crystal & symmetry & system & theory & remark & result \\
\hline
CuLaCa₂(110) & P4mm, tetragonal & 5.1 Å film & r²SCAN+SOC & - & density of states N(E) averaged over approximately E_F ± 0.2 eV 0.879 states/eV per atom \\
SnRuSc₂ & - & (110)-cut slab, about 9 Å thick (on the ordered crystal's own axes) & PBEsol & - & E_vac − E_F 4.00 eV \\
Ga₃FeMg₂ & Cmcm, orthorhombic & - & r2SCAN & - & theoretical band-gap energy 0.00 eV \\
CaF2-type nickel disilicide & - & vanadium-on-silicon substitution, 6.25% V & r2SCAN & - & lattice parameter along the a axis 5.391 Å; ⟨d_NN⟩ (dopant site, 4-fold coordination) 2.361 Å; volume change per atom 0.379 % \\
Ti3NbGe8 & C222 & - & vdW-DF3-opt1 & - & density of states N(E) averaged over approximately E_F ± 0.4 eV 0.348 states/eV per atom \\
PdLaMgSi₂ & I4̄m2, tetragonal & - & LDA & - & density of states N(E) averaged over approximately E_F ± 0.2 eV 0.259 states/eV per atom \\
Cu₃CsSTe & Cm, monoclinic & - & PET-OMAD-S (machine-learned potential) & - & atomic volume 29.5 Å³/atom \\
Ba2CuO3 & Immm & La substituting for Ba, 1 in 10 & vdW-DF2 & doubtful: it includes the strain energy of another functional's geometry & substitution energy E_sub -1.78 eV \\
Ga₃InN₂As₂(112̄0) & P3m1, trigonal & 7.2 Å film & HSE03 & - & electron affinity (EA) 4.11 eV \\
Al6PAs5 & Cm & (010) surface, 6.0 Å film & HSE06 & - & electron affinity (EA) 4.94 eV \\
Ti6Sn2O & P-3m1 & (0001) surface, 14.2 Å film & PBEsol & - & E_surf 1.98 J/m² \\
Rh₂HfY₂ & P4/mbm, tetragonal & - & MACE-MPA-0 (machine-learned potential) & - & elastic stiffness coefficient c44 44.14 GPa; Hill-averaged Poisson ratio 0.357; longitudinal sound velocity v_l (polycrystalline) 4.088 km/s; polycrystalline shear wave velocity 1.929 km/s; θ_D from elastic constants 231.7 K \\
Pb2Cd2S3Te & Pm & - & r2SCAN & - & lattice parameter along the a axis 7.355 Å; unit-cell parameter b 4.298 Å; length of lattice vector c 7.678 Å \\
Ba2V2O7 & C2/m & (110) surface, 6.2 Å film & r2SCAN & - & IP 5.62 eV \\
SrSbO2Cl & Cmcm & (100) surface, 8.5 Å film & vdW-DF2 & - & electron affinity (EA) 4.40 eV \\
ordered Hf₀.₅Ti₄.₅Ge₃ & P312, trigonal & neutral hafnium-on-titanium antisite (site 1 of 4), 32-atom cell, from the pure elements & PBEsol & - & formation energy -0.11 eV \\
MgIrO4 & P21/c & - & PBEsol & without LO-TO splitting & maximum zone-center phonon frequency (no LO-TO splitting) 734 cm^-1 \\
YNbIr2Sb2 & Pmn21 & (110) surface, 8.0 Å film & PBEsol & - & E_surf 1.92 J/m² \\
Hf7TiC8 & P4/mmm & P substituting for C (site 1 of 4), 1 in 16 & r²SCAN+SOC & doubtful: it includes the strain energy of another functional's geometry & substitution energy E_sub 0.79 eV \\
Al₅CuCo₂Ru₂ & P4/mmm, tetragonal & - & HSE12s & - & density of states N(E) averaged over approximately E_F ± 0.4 eV 0.210 states/eV per atom \\
ordered Sc₀.₅In₀.₅N & Pmc2₁, orthorhombic & neutral nitrogen vacancy (site 2 of 2), 32-atom cell, from the pure elements & PBEsol & - & formation energy 2.39 eV \\
AlGa₂As₃ & R3, rhombohedral & germanium-on-aluminum substitution (site 1 of 2), 1 in 8 & r2SCAN & doubtful & cell spin magnetic moment 0.250 Bohr magnetons; largest atomic spin magnetic moment 0.033 Bohr magnetons \\
PtCaSi(010) & Pnma, orthorhombic & 8.7 Å film & r2SCAN & - & average nearest-neighbor distance ⟨d_NN⟩ 2.568 Å; extent of the slab's atomic coordinates along the surface normal 6.866 Å; minimum nearest-neighbour distance 2.388 Å \\
Ca₂Cs₂PSb & P4mm, tetragonal & - & r²SCAN0 & - & atomic volume 39.1 Å³/atom \\
Zn₂CuRu & R3̄m, rhombohedral & - & HSE06 & doubtful & density of states N(E) averaged over approximately E_F ± 0.2 eV 0.303 states/eV per atom \\
Bi₃AsSe₃(010) & P2₁/m, monoclinic & 4.2 Å film & r²SCAN+D4 & doubtful: it includes the strain energy of another functional's geometry & E_surf 0.32 J/m² \\
NiRhBa₂(112̄0) & R3m, rhombohedral & 4.2 Å film & PBEsol & - & net magnetic moment μ 0.13 Bohr magnetons per atom \\
Zr₄ScN₅(110) & I4/m, tetragonal & 15.2 Å film & HSE06 & doubtful: it includes the strain energy of another functional's geometry & E_surf 2.32 J/m² \\
Tb2Mo3Si4 & P21/c & (010) surface, 3.4 Å film & PBEsol & - & E_vac − E_F 3.37 eV \\
V2Mo & I4/mmm & (110) surface, 10.6 Å film & LDA & - & density of states N(E) averaged over approximately E_F ± 0.2 eV 1.077 states/eV per atom \\
ZnCaTeO₅(010) & C2/c, monoclinic & 9.2 Å film & PBEsol+U & doubtful: it includes the strain energy of another functional's geometry & E_surf 1.76 J/m² \\
Ga₃In₂PSb₄ & Cm, monoclinic & neutral indium vacancy (site 1 of 2), 30-atom cell & vdW-DF-cx & doubtful & cell spin magnetic moment 0.334 Bohr magnetons; largest atomic spin magnetic moment 0.038 Bohr magnetons \\